We ran LC-ωPBE-D3(BJ)/SMD//B3LYP-D4 on the aqueous oxidation of the Si-Si bond of SiH2(OH)-SiH2CH3 (a cluster model of carbon-doped silicon) by peracetic acid (with 3 extra water molecules treated explicitly, 1 mol L⁻¹ etchant, oxidation via a multistep mechanism) (remark: this method missed its lab check) and found that its ΔG‡ at 25 °C (maximum rise in G from the reactants or any prior minimum) is 95.0 kJ/mol and its log10 k (Eyring, per bond, k in s⁻¹, 25 °C, 1 M etchant) is -3.9.

We ran LC-ωPBE-D3(BJ)/SMD//B3LYP-D4 on Si-Si bond cleavage in Si(SiH3)(OH)2-SiH3 (a cluster model of silicon) by NH3 in aqueous solution (3 added explicit waters, c(etchant) = 1 mol/L, along the associative path) (remark: this method missed its lab check) and found that its ΔG‡ at 25 °C (maximum rise in G from the reactants or any prior minimum) is 103.9 kJ/mol and its log10 k (Eyring, per bond, k in s⁻¹, 25 °C, 1 M etchant) is -5.4.

When H3O⁺-assisted cleavage of the Zr–O bond by HF in water for the ZrF3-OZr(OH)3 cluster model of ZrO2 (3 additional explicit water molecules, 1 M preassociated etchant, incoming ligand binds to the metal first) is calculated with PBE0-D3(BJ)/SMD//B3LYP-D4 (remark: this method missed its lab check; the metal has fewer neighbors than in many solids, so may react far more easily than its film; the metal may hold too few waters; ωB97M-V's barriers on metals are below measured ones; forms with a further bridge, which can be much lower, were left out), the ΔG‡ at 25 °C (maximum rise in G from the reactants or any prior minimum) is 51.9 kJ/mol and the lg(k/s⁻¹) per bond from Eyring theory at 25 °C and c(preassociated etchant) = 1 mol/L is 3.7.

We ran PBE0-D3(BJ)/SMD//B3LYP-D4 on the aqueous cleavage of the Si-Si bond of Si(SiH3)F2-SiH3 (a cluster model of silicon) by H2F3⁻ (3 further explicit waters, etchant at 1 mol/L, an alternative to the lowest path found, associative path) (remark: this method missed its lab check; rough, as a constrained structure stands in for a saddle) and found that its ΔG‡ at 25 °C (maximum rise in G from the reactants or any prior minimum) is 75.8 kJ/mol.

We ran PBE0-D3(BJ)/SMD//B3LYP-D4 on the aqueous cleavage of the Si-O bond of Si(CH=CH2)(OH)2-OSiH3 (a cluster model of a low-k film or a silane's monolayer) by H3PO4 (3 additional explicit H₂O, etchant at 1 mol L⁻¹, alternative pathway (associative) rather than the lowest found) (remark: this method missed its lab check) and found that its ΔG‡ at 25 °C (maximum rise in G from the reactants or any prior minimum) is 83.8 kJ/mol.

We ran r2SCAN-D4/SMD//B3LYP-D4 on the aqueous cleavage of the Si-O bond of Si(CH3)3-OSi(OH)3 (a cluster model of a silylated oxide or low-k film) by H2SO4 (3 further explicit waters, etchant at 1 mol/L, its parts already together, direct path with no adduct) (remark: this method missed its lab check) and found that its ΔG‡ at 25 °C (maximum rise in G from the reactants or any prior minimum) is 104.8 kJ/mol and its lg(k/s⁻¹) per bond from Eyring theory at 25 °C and c(preassociated etchant) = 1 mol/L is -5.6.

We ran LC-ωPBE-D3(BJ)/SMD//B3LYP-D4 on the wet-etch step in which H3PO4 in water breaks the W-O bond of the WO3 cluster model WO2(OH)-OWO2OH (3 additional explicit H₂O, etchant at 1 mol L⁻¹, path starting with binding of the new group at the metal center) (remark: this method missed its lab check; rough, as its top isn't a saddle; the metal has fewer neighbors than in many solids, so may react far more easily than its film; the metal may hold too few waters; ωB97M-V's barriers on metals are below measured ones; forms with a further bridge, which can be much lower, were left out) and found that its ΔG‡ at 25 °C (maximum rise in G from the reactants or any prior minimum) is 35.7 kJ/mol and its log10 k (Eyring, per bond, k in s⁻¹, 25 °C, 1 M etchant) is 6.5.

We ran LC-ωPBE-D3(BJ)/SMD//B3LYP-D4 on Ge–O bond cleavage by aqueous Cl⁻ in Ge(OH)3-OSiH3 (a cluster model of SiGe oxide) (3 added explicit waters, c(etchant) = 1 mol/L, along the associative path) (remark: this method missed its lab check) and found that its ΔG‡ at 25 °C (maximum rise in G from the reactants or any prior minimum) is 82.7 kJ/mol and its log10 k (Eyring, per bond, k in s⁻¹, 25 °C, 1 M etchant) is -1.7.

We ran ωB97M-V/SMD//B3LYP-D4 on the wet-etch step in which HCl in water breaks the Ga-Sb bond of the GaSb cluster model GaCl2(H2O)-SbH2 (+3 explicit H2O, [preassociated etchant] = 1 M, direct path, no adduct, not the lowest found) (remark: this method missed its lab check; the metal has fewer neighbors than in many solids, so may react far more easily than its film; the metal may hold too few waters; ωB97M-V's barriers on metals are below measured ones) and found that its ΔG‡ at 25 °C (maximum rise in G from the reactants or any prior minimum) is 73.8 kJ/mol.

When the reaction of the OH⁻ anion with GeH2(OH)–SGeH3 (model compound for GeS2) that cleaves the Ge–S linkage in water (3 added explicit waters, c(etchant) = 1 mol/L, along the associative path) is calculated with r2SCAN-D4/SMD//B3LYP-D4 (remark: this method missed its lab check), the ΔG‡ at 25 °C (maximum rise in G from the reactants or any prior minimum) is 43.8 kJ/mol and the log10 k (Eyring, per bond, k in s⁻¹, 25 °C, 1 M etchant) is 5.1.

When the aqueous cleavage of the Si-N bond of SiF3-NHSiH3 (a cluster model of silicon nitride) by water (helped by H2PO4⁻) (3 further explicit waters, etchant at 1 mol/L, associative path) is calculated with PBE0-D3(BJ)/SMD//B3LYP-D4 (remark: this method missed its lab check; ωB97M-V's Si-N barriers are far below those from measured etch rates), the ΔG‡ at 25 °C (maximum rise in G from the reactants or any prior minimum) is 43.5 kJ/mol and the log10 k (Eyring, per bond, k in s⁻¹, 25 °C, 1 M etchant) is 5.2.

When the reaction of the HF2⁻ anion with InF2(H2O)–OIn(OH)2(H2O) (model compound for In2O3) that cleaves the In–O linkage in water (3 additional explicit H₂O, etchant at 1 mol L⁻¹, path starting with binding of the new group at the metal center) is calculated with LC-ωPBE-D3(BJ)/SMD//B3LYP-D4 (remark: this method missed its lab check; the metal has fewer neighbors than in many solids, so may react far more easily than its film; the metal may hold too few waters; ωB97M-V's barriers on metals are below measured ones; forms with a further bridge, which can be much lower, were left out), the ΔG‡ at 25 °C (maximum rise in G from the reactants or any prior minimum) is 50.7 kJ/mol and the log10 k (Eyring, per bond, k in s⁻¹, 25 °C, 1 M etchant) is 3.9.

We ran ωB97M-V/C-PCM//B3LYP-D4 on the aqueous cleavage of the Si-O bond of Si(OH)2-O in the ring Si(OH)2O(Si(OH)2O) (a cluster model of strained SiO2) by HF with H3O⁺ (extra explicit H2O: 3, etchant: 1 mol/L, preassociated, mechanism: associative, path: alternative to lowest found) (remark: this method missed its lab check) and found that its ΔG‡ at 25 °C (maximum rise in G from the reactants or any prior minimum) is 36.5 kJ/mol.

When the Si–N bond-breaking reaction between HF2⁻ and a cluster mimicking silicon nitride (Si(NHSiH3)(NH2)2-NH2) under aqueous conditions (3 additional explicit H₂O, etchant at 1 mol L⁻¹, alternative pathway (associative) rather than the lowest found) is calculated with ωB97M-V/SMD//B3LYP-D4 (remark: this method missed its lab check; ωB97M-V's Si-N barriers are far below those from measured etch rates), the ΔG‡ at 25 °C (maximum rise in G from the reactants or any prior minimum) is 34.4 kJ/mol.

When the aqueous cleavage of the Si-H bond of SiH(SiH3)2-H (a cluster model of silicon) by HF with acetic acid (extra explicit H2O: 3, etchant: 1 mol/L, preassociated, mechanism: associative) is calculated with ωB97M-V/C-PCM//B3LYP-D4 (remark: this method missed its lab check), the ΔG‡ at 25 °C (maximum rise in G from the reactants or any prior minimum) is 102.8 kJ/mol and the lg(k/s⁻¹) per bond from Eyring theory at 25 °C and c(preassociated etchant) = 1 mol/L is -5.2.

When the aqueous cleavage of the Ge-N bond of Ge(OH)3-NHGeH3 (a cluster model of germanium oxynitride) by HF2⁻ (3 further explicit waters, etchant at 1 mol/L, associative path) is calculated with LC-ωPBE-D3(BJ)/SMD//B3LYP-D4 (remark: this method missed its lab check), the ΔG‡ at 25 °C (maximum rise in G from the reactants or any prior minimum) is 39.7 kJ/mol and the log10 k (Eyring, per bond, k in s⁻¹, 25 °C, 1 M etchant) is 5.8.

We ran ωB97M-V/SMD//B3LYP-D4 on the aqueous-phase Si–O bond-breaking reaction between HF and Si(OH)2F-OH (3 additional explicit H₂O, etchant at 1 mol L⁻¹, alternative pathway (associative) rather than the lowest found) (remark: this method missed its lab check) and found that its ΔG‡ at 25 °C (maximum rise in G from the reactants or any prior minimum) is 44.4 kJ/mol.

We ran ωB97M-V/C-PCM//B3LYP-D4 on the Si-Ge bond-breaking step in wet etching of SiGe (modeled by the SiH2(OH)-Ge(SiH3)3 cluster) by liquid water (competing direct path, no adduct formed, not the lowest path found, 3 extra explicit waters, pure water) (remark: this method missed its lab check; ωB97M-V's barriers for Ge and SiGe are far above those from measured etch rates) and found that its ΔG‡ at 25 °C (maximum rise in G from the reactants or any prior minimum) is 68.7 kJ/mol.

We ran PBE0-D3(BJ)/SMD//B3LYP-D4 on the aqueous cleavage of the Ge-O bond of Ge(OH)3-OGe(OH)3 (a cluster model of GeO2) by two HF (3 further explicit waters, etchant at 1 mol/L, its parts already together, an alternative to the lowest path found, associative path) (remark: this method missed its lab check) and found that its ΔG‡ at 25 °C (maximum rise in G from the reactants or any prior minimum) is 43.3 kJ/mol.

When the reaction in which OH⁻, accompanied by N(CH3)4⁺, splits the Si–N bond of the silicon nitride model fragment Si(NH2)2(OH)-NHSiH3 in an aqueous medium (extra explicit H2O: 3, etchant: 1 mol/L, preassociated, mechanism: associative) is calculated with ωB97M-V/C-PCM//B3LYP-D4 (remark: this method missed its lab check; ωB97M-V's Si-N barriers are far below those from measured etch rates), the ΔG‡ at 25 °C (maximum rise in G from the reactants or any prior minimum) is 60.0 kJ/mol and the lg(k/s⁻¹) per bond from Eyring theory at 25 °C and c(preassociated etchant) = 1 mol/L is 2.3.

When the wet-etch step in which HF in water breaks the Si-O bond of the SiO2 cluster model Si(OH)3-OSiH3 (no further explicit waters, etchant at 1 mol/L, associative path) is calculated with DLPNO-CCSD(T)/CBS//B3LYP-D4 plus ωB97M-V/SMD solvation (remark: this method missed its lab check), the ΔG‡ at 25 °C (maximum rise in G from the reactants or any prior minimum) is 107.4 kJ/mol and the log10 k (Eyring, per bond, k in s⁻¹, 25 °C, 1 M etchant) is -6.0.

We ran r2SCAN-D4/SMD//B3LYP-D4 on the HF-assisted hydrolysis of the Si–Cl bond in Si(OH)3-Cl in aqueous solution (3 extra explicit H2O, [etchant] = 1 M, direct route, no adduct) (remark: this method missed its lab check) and found that its ΔG‡ at 25 °C (maximum rise in G from the reactants or any prior minimum) is 47.8 kJ/mol and its log10 k (Eyring, per bond, k in s⁻¹, 25 °C, 1 M etchant) is 4.4.

We ran ωB97M-V/SMD//B3LYP-D4 on the aqueous cleavage of the Si-N bond of Si(OH)3-NHSiH3 (a cluster model of silicon nitride) by water (helped by acetic acid) (3 added explicit waters, c(etchant) = 1 mol/L, along the associative path) (remark: this method missed its lab check; ωB97M-V's Si-N barriers are far below those from measured etch rates) and found that its ΔG‡ at 25 °C (maximum rise in G from the reactants or any prior minimum) is 46.8 kJ/mol, its log10 k (Eyring, per bond, k in s⁻¹, 25 °C, 1 M etchant) is 4.6 and its log10 k_Eyring (second order, per bond, k in L mol⁻¹ s⁻¹, dilute limit, 25 °C) is 4.6.

We ran ωB97M-V/SMD//B3LYP-D4 on Ge-H scission by OH⁻ (aq., Ge(SiH3)(OH)2-H cluster for SiGe) (3 additional explicit H₂O, etchant at 1 mol L⁻¹, alternative pathway (associative) rather than the lowest found) (remark: this method missed its lab check; ωB97M-V's barriers for Ge and SiGe are far above those from measured etch rates) and found that its ΔG‡ at 25 °C (maximum rise in G from the reactants or any prior minimum) is 95.3 kJ/mol.

When the aqueous oxidation of the Si-Si bond of SiH2(OH)-Si(SiH3)(GeH3)2 (a cluster model of SiGe) by HO2⁻ (3 further explicit waters, etchant at 1 mol/L, multistep oxidation) is calculated with ωB97M-V/SMD//B3LYP-D4 (remark: this method missed its lab check), the ΔG‡ at 25 °C (maximum rise in G from the reactants or any prior minimum) is 27.9 kJ/mol, the log10 k (Eyring, per bond, k in s⁻¹, 25 °C, 1 M etchant) is 7.9 and the log10 k_Eyring (second order, per bond, k in L mol⁻¹ s⁻¹, dilute limit, 25 °C) is 8.9.

We ran ωB97M-V/SMD//B3LYP-D4 on the Si–N bond-breaking step in wet etching of silicon nitride by aqueous F⁻ (Si(OH)-NH at one corner of a Si4(NH)6 cage cluster, H at the others) (3 additional explicit H₂O, etchant at 1 mol L⁻¹, alternative pathway (associative) rather than the lowest found) (remark: this method missed its lab check; ωB97M-V's Si-N barriers are far below those from measured etch rates) and found that its ΔG‡ at 25 °C (maximum rise in G from the reactants or any prior minimum) is 54.1 kJ/mol.

We ran PBE0-D3(BJ)/SMD//B3LYP-D4 on H3O⁺-assisted cleavage of the Ge–O bond by HF in water for the Ge(OH)F2-OGe(OH)3 cluster model of GeO2 (extra explicit H2O: 3, etchant: 1 mol/L, preassociated, mechanism: associative) (remark: this method missed its lab check) and found that its Gibbs energy of activation at 25 °C taken as the largest increase from the reactants or any preceding minimum on or off the reaction path is 37.5 kJ/mol and its lg(k/s⁻¹) per bond from Eyring theory at 25 °C and c(preassociated etchant) = 1 mol/L is 6.2.

When the aqueous cleavage of the Si-O bond of Si(OH)2-O in the ring Si(OH)2O(Si(OH)2O)2 (a cluster model of strained SiO2) by OH⁻ (3 added explicit waters, c(etchant) = 1 mol/L, along the associative path) is calculated with ωB97M-V/C-PCM//B3LYP-D4 (remark: this method missed its lab check), the ΔG‡ at 25 °C (maximum rise in G from the reactants or any prior minimum) is 61.2 kJ/mol and the log10 k (Eyring, per bond, k in s⁻¹, 25 °C, 1 M etchant) is 2.1.

When the breaking of the Ge–F bond of [GeF4-F]⁻(aq) by a water molecule with the aid of HF (3 additional explicit H₂O, etchant at 1 mol L⁻¹, alternative pathway (associative) rather than the lowest found) is calculated with ωB97M-V/SMD//B3LYP-D4 (remark: this method missed its lab check), the ΔG‡ at 25 °C (maximum rise in G from the reactants or any prior minimum) is 80.7 kJ/mol.

We ran LC-ωPBE-D3(BJ)/SMD//B3LYP-D4 on the Si–N bond-breaking reaction between HF2⁻ and a cluster mimicking silicon nitride (Si(NH2)3-NHSi(OH)3) under aqueous conditions (3 added explicit waters, c(etchant) = 1 mol/L, along the associative path) (remark: this method missed its lab check; probably overstates the barrier, as another protonated group would leave first; ωB97M-V's Si-N barriers are far below those from measured etch rates) and found that its ΔG‡ at 25 °C (maximum rise in G from the reactants or any prior minimum) is 46.7 kJ/mol and its log10 k (Eyring, per bond, k in s⁻¹, 25 °C, 1 M etchant) is 4.6.

We ran r2SCAN-D4/SMD//B3LYP-D4 on the aqueous oxidation of the Ge-Ge bond of Ge(GeH3)3-GeH3 (a cluster model of germanium) by H2O2 (3 further explicit waters, etchant at 1 mol/L, one-step oxidation) (remark: this method missed its lab check; B3LYP-D4 and ωB97M-V disagree, so the saddle may be misplaced; ωB97M-V's barriers for Ge and SiGe are far above those from measured etch rates) and found that its ΔG‡ at 25 °C (maximum rise in G from the reactants or any prior minimum) is 111.9 kJ/mol and its log10 k (Eyring, per bond, k in s⁻¹, 25 °C, 1 M etchant) is -6.8.

We ran ωB97M-V/C-PCM//B3LYP-D4 on the Si–N bond-breaking reaction between H2PO4⁻ and a cluster mimicking silicon nitride (Si(NH2)3-N(SiH3)2) under aqueous conditions (3 added explicit waters, c(etchant) = 1 mol/L, along the associative path) (remark: this method missed its lab check; probably overstates the barrier, as another protonated group would leave first; ωB97M-V's Si-N barriers are far below those from measured etch rates) and found that its Gibbs energy of activation at 25 °C taken as the largest increase from the reactants or any preceding minimum on or off the reaction path is 50.8 kJ/mol and its log10 k (Eyring, per bond, k in s⁻¹, 25 °C, 1 M etchant) is 3.9.